Simulation summary

HSE06 on r2SCAN geometries predicts that the recoil ejection of Br from the surface of OH-bearing amorphous InGaZnO4 in reconstructed form, with OH exchanged for Br at 1.7 per nm² (Br atom 0.85 Å below the topmost atom, with 1 Br-Ga bond to the surface, recoil along the outward surface normal, 1.16 nm² cell, 0 K) (remark: not checked against measurements; a learned potential made the glass) has an energy required to fully detach neutral Br without re-optimisation of any atomic positions of 3.94 eV.